Calculated properties

One impact of a neutral 35 eV Ar atom on Cl/Si(100) at a coverage of 10.2 atoms/nm² (starting from the clean p(2×2) buckled-dimer surface) (normal incidence, aimed 0.1 Å from the highest Si atom, on a line passing 1.85 Å from an Cl 1.0 Å above the top and 0.10 Å from an Si at the top, slab at 0 K) was studied in RPBE on r²SCAN geometries (remark: not checked against measurements; one trajectory, not a mean), where its energy of the relaxed post-impact slab and all outgoing species at rest, relative to the initial slab plus the isolated projectile equals 1.01 eV.